Crystal  Method  Remark  lg(k_des/s⁻¹) at T = 200 °C  lg(k_des/s⁻¹) at T = 300 °C  lg(k_des/s⁻¹) at T = 400 °C
AlH(CH3)Cl on Al/Ir-terminated IrAl(110)  detailed balance with unit sticking on RPBE//rev-vdW-DF2  the same calculation in rev-vdW-DF2 missed its lab check on binding energies; a bond is so stretched that an adsorbate may be little more than its pieces  -6.4  -2.3  0.6